Computed values

With r²SCAN, we obtain for NiAs-type ScTe in P63/mmc (+2% biaxial strain in the (11-20) plane, other dimensions held) a nearest-neighbor distance averaged over all atoms of 2.985 Å, a shortest Sc–neighbor distance in the first coordination shell of 2.985 Å and a longest center-to-vertex distance in the Sc coordination polyhedron of 2.998 Å.

With r²SCAN, we obtain for Ag$_2$LaYSe$_4$ in P2/m (at the lattice parameters of Na$_2$LaYSe$_4$) a nearest-neighbor distance averaged over all atoms of 2.964 Å and an average nearest-neighbor distance at the 6-coordinate Ag site of 3.033 Å.

Calculations on Ag$_3$In in P6$_3$/mmc (at the lattice parameters of Pd$_3$In) with r²SCAN yield a nearest-neighbor distance averaged over all atoms of 2.809 Å and an average nearest-neighbor distance at the 12-coordinate Ag site of 2.828 Å.

With r²SCAN, we obtain for ordered In$_{0.2}$Al$_{0.8}$P$_{0.8}$Sb$_{0.2}$ in R3m (+3% strain along the [11$\bar{2}$0] axis, no transverse cell relaxation) a nearest-neighbor distance averaged over all atoms of 2.414 Å, a shortest P–neighbor distance in the first coordination shell of 2.367 Å and a longest center-to-vertex distance in the P coordination polyhedron of 2.540 Å.

With HSE, we obtain for CsAlO$_2$ in I$\bar{4}$2d (at the lattice parameters of RbAlO$_2$) a nearest-neighbor distance averaged over all atoms of 2.074 Å and an average nearest-neighbor distance at the 4-coordinate Cs site of 3.107 Å.

Calculations on Zn$_3$TiRh$_4$ in P4/mmm (at the lattice parameters of Al$_3$TiRh$_4$) with r²SCAN yield a nearest-neighbor distance averaged over all atoms of 2.603 Å and an average nearest-neighbor distance at the 8-coordinate Zn site of 2.604 Å.

Calculations on BaB2SnO6 in R-3 (-1.5% biaxial strain in the (0001) plane, other dimensions held) with r²SCAN yield a nearest-neighbor distance averaged over all atoms of 1.566 Å, a shortest Sn–neighbor distance in the first coordination shell of 2.036 Å and a longest center-to-vertex distance in the Sn coordination polyhedron of 2.036 Å.

With r²SCAN, we obtain for A15 Ti$_3$Pt (under +3% shear between [001] and [110]) a nearest-neighbor distance averaged over all atoms of 2.577 Å, a shortest Ti–neighbor distance in the first coordination shell of 2.511 Å and a longest center-to-vertex distance in the Ti coordination polyhedron of 3.110 Å.

Calculations on BeCd$_3$S$_4$ in P$\bar{4}$3m (at the lattice parameters of BeZn$_3$S$_4$) with r²SCAN yield a nearest-neighbor distance averaged over all atoms of 2.142 Å and an average nearest-neighbor distance at the 4-coordinate Cd site of 2.386 Å.

Calculations on CsBaBr$_3$ in R$\bar{3}$c (at the lattice parameters of CsPbBr$_3$) with HSE yield a nearest-neighbor distance averaged over all atoms of 3.140 Å and an average nearest-neighbor distance at the 6-coordinate Ba site of 3.072 Å.

With r²SCAN, we obtain for TiMoCu$_2$ in Imm2 (at the lattice parameters of TiMoAl$_2$) a nearest-neighbor distance averaged over all atoms of 2.671 Å and an average nearest-neighbor distance at the 12-coordinate Cu site of 2.817 Å.

With GGA-PBEsol, we obtain for SrMoF6 in C2/m (+1.5% biaxial strain in the (100) plane, other dimensions held) a nearest-neighbor distance averaged over all atoms of 2.024 Å, a shortest F–neighbor distance in the first coordination shell of 1.922 Å and a longest center-to-vertex distance in the F coordination polyhedron of 1.976 Å.

With r²SCAN, we obtain for Cd$_3$Pt$_4$Li in I4/mmm (at the lattice parameters of Cd$_3$Pt$_4$In) a nearest-neighbor distance averaged over all atoms of 2.842 Å and an average nearest-neighbor distance at the 12-coordinate Li site of 2.885 Å.

With r²SCAN, we obtain for In$_2$Al$_4$AsSb$_5$ in P3m1 (at the lattice parameters of Ga$_2$Al$_4$AsSb$_5$) a nearest-neighbor distance averaged over all atoms of 2.591 Å and an average nearest-neighbor distance at the 4-coordinate In site of 2.719 Å.

Calculations on TiRuAuPt in Pmmm (on the lattice of TiRuIrPt) with r²SCAN yield a nearest-neighbor distance averaged over all atoms of 2.718 Å and an average nearest-neighbor distance at the 12-coordinate Au site of 2.728 Å.

With r2SCAN+D3(BJ), we obtain for HfZrSnS$_6$ in Cm (biaxially strained by +2% in the (001) plane, cell otherwise fixed) a nearest-neighbor distance averaged over all atoms of 2.544 Å, a shortest Zr–neighbor distance in the first coordination shell of 2.538 Å and a longest center-to-vertex distance in the Zr coordination polyhedron of 2.678 Å.

Calculations on TaAu$_2$ in I4/mmm (at the lattice parameters of HfAu$_2$) with r²SCAN yield a nearest-neighbor distance averaged over all atoms of 2.892 Å and an average nearest-neighbor distance at the 10-coordinate Ta site of 2.905 Å.

Calculations on Pt3RhCu2Al6 in I4mm (+2% biaxial strain in the (001) plane, other dimensions held) with r²SCAN yield a nearest-neighbor distance averaged over all atoms of 2.624 Å, a shortest Rh–neighbor distance in the first coordination shell of 2.627 Å and a longest center-to-vertex distance in the Rh coordination polyhedron of 3.127 Å.

With r²SCAN, we obtain for SnSi$_2$ in I4$_1$/amd (biaxially strained by +1.6% in the (110) plane, cell otherwise fixed) a nearest-neighbor distance averaged over all atoms of 2.493 Å, a shortest Si–neighbor distance in the first coordination shell of 2.437 Å and a longest center-to-vertex distance in the Si coordination polyhedron of 2.603 Å.

With r²SCAN, we obtain for Mn2CoGe in F-43m (-3% biaxial strain in the (001) plane, other dimensions held) (remark: doubtful: the run may have ended in a false, metastable or unconverged electronic or spin state) a nearest-neighbor distance averaged over all atoms of 2.526 Å.

With r²SCAN, we obtain for Mo$_3$B$_4$ in Immm (at the lattice parameters of Ta$_3$B$_4$) a nearest-neighbor distance averaged over all atoms of 2.064 Å and an average Mo-site bond length (first coordination sphere) of 2.420 Å.

Calculations on ordered Ba$_{0.5}$Ca$_{0.5}$InAlTe$_4$ in P422 (biaxially strained by -3% in the (001) plane, cell otherwise fixed) with r²SCAN yield a nearest-neighbor distance averaged over all atoms of 2.779 Å, a shortest In–neighbor distance in the first coordination shell of 2.796 Å and a longest center-to-vertex distance in the In coordination polyhedron of 2.796 Å.

Calculations on NbPt in P4/nmm (at the lattice parameters of WPt) with r²SCAN yield a nearest-neighbor distance averaged over all atoms of 2.744 Å and an average nearest-neighbor distance at the 12-coordinate Nb site of 2.826 Å.

Calculations on Zr$_2$CS MAX phase (biaxially strained by +3% in the (10$\bar{1}$0) plane, cell otherwise fixed) with r²SCAN yield a nearest-neighbor distance averaged over all atoms of 2.441 Å, a shortest Zr–neighbor distance in the first coordination shell of 2.336 Å and a longest center-to-vertex distance in the Zr coordination polyhedron of 2.373 Å.

With r²SCAN, we obtain for YRu$_2$Cu$_2$C in P4/mmm (at the lattice parameters of YRu$_2$Zn$_2$C) a nearest-neighbor distance averaged over all atoms of 2.251 Å and an average nearest-neighbor distance at the 5-coordinate Cu site of 2.508 Å.

With r²SCAN, we obtain for CaLiScIn in F$\bar{4}$3m (at the lattice parameters of CaMgScIn) a nearest-neighbor distance averaged over all atoms of 3.203 Å and an average nearest-neighbor distance at the 8-coordinate Li site of 3.203 Å.

With r²SCAN, we obtain for V$_5$Ni in Cmmm (at the lattice parameters of V$_5$Pt) a nearest-neighbor distance averaged over all atoms of 2.543 Å and an average nearest-neighbor distance at the 14-coordinate Ni site of 2.768 Å.

Calculations on rutile GeO2 in P42/mnm (+3% shear strain between [001] and [100]) with r²SCAN yield a nearest-neighbor distance averaged over all atoms of 1.867 Å, a shortest Ge–neighbor distance in the first coordination shell of 1.867 Å and a longest center-to-vertex distance in the Ge coordination polyhedron of 1.909 Å.

With r²SCAN, we obtain for ZnHg$_2$SSe$_2$ in Cmc2$_1$ (at the lattice parameters of CdHg$_2$SSe$_2$) a nearest-neighbor distance averaged over all atoms of 2.529 Å and an average nearest-neighbor distance at the 4-coordinate Zn site of 2.475 Å.

With r²SCAN, we obtain for WNi$_3$ in P6$_3$/mmc (at the lattice parameters of WIr$_3$) a nearest-neighbor distance averaged over all atoms of 2.574 Å and an average nearest-neighbor distance at the 12-coordinate Ni site of 2.746 Å.

With HSE, we obtain for Ag$_5$H$_4$F in R$\bar{3}$m (at the lattice parameters of Na$_5$H$_4$F) a nearest-neighbor distance averaged over all atoms of 2.280 Å and an average nearest-neighbor distance at the 6-coordinate Ag site of 2.397 Å.

With r²SCAN, we obtain for MoAlGe in P3212 (on the lattice of MoSiGe) a nearest-neighbor distance averaged over all atoms of 2.601 Å and an average nearest-neighbor distance at the 10-coordinate Al site of 2.667 Å.